Simulation summary

MoWSe4 [P-3m1]; DFT (PBE); m_h* (harmonic average over directions) 0.922 m_e